Simulation summary

Calculations on F-decorated O vacancy near the interface of amorphous ZrO2 on amorphous Al2O3 (0.9 Å deep in a-Al2O3, measured from interface 1) with HSE06 (remark: one site in one model; shallow levels aren't counted) yield a stable charge with the Fermi level at the VBM of amorphous ZrO2 of 1 e and a stable charge with the Fermi level at the CBM of amorphous ZrO2 of 0.00 e.